Calculated properties

[RPBE on r2SCAN+rVV10 geometries] 1T-TiS2 monolayer, free-standing, with adjacent upper-face and lower-face S vacancies at minimum separation and one Re atom (remark: not checked against measurements; the empty opening is metastable; a trap on the path costs more to leave; assumes that the spin changes freely): cross-layer diffusion barrier starting at the landing site = 0.97 eV
[rev-vdW-DF2 on r2SCAN+rVV10 geometries] 1T-HfS2 monolayer, free-standing, with adjacent upper-face and lower-face S vacancies at minimum separation and one Hf atom (remark: not checked against measurements; a trap on the path costs more to leave; assumes that the spin changes freely): cross-layer diffusion barrier starting at the landing site = 1.51 eV
[rev-vdW-DF2 on r2SCAN+rVV10 geometries] 1T-HfSe2 monolayer, free-standing, with adjacent upper-face and lower-face Se vacancies at minimum separation and one Zr atom (remark: not checked against measurements; the empty opening is metastable; assumes that the spin changes freely): cross-layer diffusion barrier starting at the landing site = 1.13 eV, permeation barrier across the sheet, referenced to the lowest-energy site = 1.10 eV
[RPBE on r2SCAN+rVV10 geometries] one Sr atom on free-standing monolayer 1T-HfS2 with one S vacancy in the upper face (remark: not checked against measurements; the path didn't fully converge; assumes that the spin changes freely): energy barrier for penetration through the sheet from above, measured from the landing site = 3.26 eV, Ea for penetration of the sheet from below, from the landing site = 2.89 eV
[r2SCAN+rVV10] one S atom on isolated graphene with one C6 ring removed and the dangling bonds of its 6 rim carbons each saturated by one H (remark: r2SCAN+rVV10 missed the one such barrier measured; a trap on the path costs more to leave): barrier height for translocation through the sheet starting from where it lands = 1.21 eV
[HSE06+rVV10 on r2SCAN+rVV10 geometries] one Cr atom on free-standing pristine graphene, at 2% biaxial tension (remark: not checked against measurements; assumes that the spin changes freely): cross-layer diffusion barrier starting at the landing site = 8.33 eV
[HSE06+rVV10 on r2SCAN+rVV10 geometries] 1T-TiS2 monolayer, free-standing, with adjacent upper-face and lower-face S vacancies at minimum separation and one Sc atom (remark: not checked against measurements; the empty opening is metastable; assumes that the spin changes freely): cross-layer diffusion barrier starting at the landing site = 0.79 eV
[rev-vdW-DF2 on r2SCAN+rVV10 geometries] one Pb atom on defect-free freestanding single-layer 1H-MoSe2 (remark: not checked against measurements; assumes that the spin changes freely): cross-layer diffusion barrier starting at the landing site = 5.38 eV
[HSE06-D3(BJ) on r2SCAN+rVV10 geometries] one F atom on free-standing graphene with a divacancy whose 4 rim atoms are replaced by O (remark: r2SCAN+rVV10 missed the one such barrier measured; the atom probably desorbs more easily than it passes; partly strain, at r2SCAN+rVV10's lattice constant): barrier height for translocation through the sheet starting from where it lands = 4.77 eV
[rev-vdW-DF2 on r2SCAN+rVV10 geometries] one Mg atom on suspended single-layer 1H-MoSe2 with a vacancy cluster of one Mo plus three nearest-neighbour Se atoms, cut from the top face (remark: not checked against measurements; leaving the opening costs more): energy barrier for penetration through the sheet from above, measured from the landing site = 0.33 eV, Ea for penetration of the sheet from below, from the landing site = 0.03 eV
[r2SCAN+rVV10] one Ta atom on free-standing monolayer 1H-MoS2 with one S vacancy in the upper face, at 4% biaxial tension (remark: not checked against measurements; from below, a trap on the path costs more to leave; leaving the opening costs more): energy barrier for penetration through the sheet from above, measured from the landing site = 2.24 eV, Ea for penetration of the sheet from below, from the landing site = 0.36 eV
[RPBE on r2SCAN+rVV10 geometries] lone zirconium adatom on suspended monolayer 1H-WS2 with one oxygen dopant replacing an S atom of the upper face (remark: not checked against measurements; assumes that the spin changes freely): energy barrier for penetration through the sheet from above, measured from the landing site = 4.00 eV, Ea for penetration of the sheet from below, from the landing site = 3.03 eV
[r2SCAN+rVV10] Cs single atom on defective free-standing 1H-MoSe2 monolayer with one missing Mo atom (remark: not checked against measurements; assumes that the spin changes freely): cross-layer diffusion barrier starting at the landing site = 4.80 eV
[r2SCAN+rVV10] one O atom on free-standing monolayer h-BN with a single B vacancy whose 3 rim atoms are replaced by O (remark: r2SCAN+rVV10 missed the one such barrier measured; bonds of the sheet break open; changing places with one of the sheet's atoms may be far easier): barrier height for translocation through the sheet starting from where it lands = 1.19 eV, transition-state energy for permeation relative to the free atom = -0.51 eV, transition-state energy for passing through the sheet, relative to ½ O2 = 2.29 eV, transition-state energy for passing through, relative to an adatom on the pristine sheet = 1.03 eV
[HSE06-D3(BJ) on r2SCAN+rVV10 geometries] one N atom on a free-standing graphene sheet with a 21.8° pentagon–heptagon tilt boundary (remark: r2SCAN+rVV10 missed the one such barrier measured; bonds of the sheet break open; only between two bound sites, not for getting free; leaving the opening costs more; partly strain, at r2SCAN+rVV10's lattice constant): barrier height for translocation through the sheet starting from where it lands = 0.97 eV
[rev-vdW-DF2 on r2SCAN+rVV10 geometries] isolated Br atom on unsupported graphene with a DV defect (remark: r2SCAN+rVV10 missed the one such barrier measured; bonds of the sheet break open; the atom probably desorbs more easily than it passes; partly strain, at r2SCAN+rVV10's lattice constant): barrier height for translocation through the sheet starting from where it lands = 2.29 eV
[r2SCAN+rVV10 on rev-vdW-DF2 geometries] lone zirconium adatom on suspended monolayer 1H-TaS2 with one oxygen dopant replacing an S atom of the upper face (remark: not checked against measurements; noisy, as this method makes the sheet falsely magnetic): energy barrier for penetration through the sheet from above, measured from the landing site = 3.61 eV, Ea for penetration of the sheet from below, from the landing site = 3.09 eV
[rev-vdW-DF2 on r2SCAN+rVV10 geometries] one Zr atom on a substrate-free InSe single layer with an isolated Se vacancy in the uppermost Se plane (remark: not checked against measurements; from below, a trap on the path costs more to leave; leaving the opening costs more): energy barrier for penetration through the sheet from above, measured from the landing site = 0.66 eV, Ea for penetration of the sheet from below, from the landing site = 0.85 eV
[r2SCAN+rVV10] one N atom on free-standing monolayer h-BN with a divacancy (remark: r2SCAN+rVV10 missed the one such barrier measured; bonds of the sheet break open; the top is no saddle, but the path's highest minimum; only between two bound sites, not for getting free; leaving the opening costs more; changing places with one of the sheet's atoms may be far easier): barrier height for translocation through the sheet starting from where it lands = 0.00 eV
[rev-vdW-DF2 on r2SCAN+rVV10 geometries] Sc single atom on defective free-standing 1H-MoTe2 monolayer with one missing Mo atom (remark: not checked against measurements; a trap on the path costs more to leave; leaving the opening costs more): cross-layer diffusion barrier starting at the landing site = 0.26 eV
[RPBE on r2SCAN+rVV10 geometries] 1T-TiS2 monolayer, free-standing, with adjacent upper-face and lower-face S vacancies at minimum separation and one Zr atom (remark: not checked against measurements; the empty opening is metastable; a trap on the path costs more to leave): cross-layer diffusion barrier starting at the landing site = 0.85 eV
[r2SCAN+rVV10] one S atom on free-standing monolayer 1H-WS2 with one S vacancy in the upper face (remark: r2SCAN+rVV10 missed the one such barrier measured; bonds of the sheet break open; the guest pulls one of the sheet's atoms from its place; the atom probably desorbs more easily than it passes; changing places with one of the sheet's atoms may be far easier): barrier to pass through the sheet from where it lands, from above = 7.36 eV, permeation barrier from below, referenced to the landing site = 3.16 eV
[r2SCAN+rVV10] lone hafnium adatom on suspended monolayer 1H-MoSe2 with one oxygen dopant replacing an Se atom of the upper face (remark: not checked against measurements; from below, a trap on the path costs more to leave; the highest hop lies on one face, not in the crossing; leaving the opening costs more): energy barrier for penetration through the sheet from above, measured from the landing site = 1.93 eV, Ea for penetration of the sheet from below, from the landing site = 0.01 eV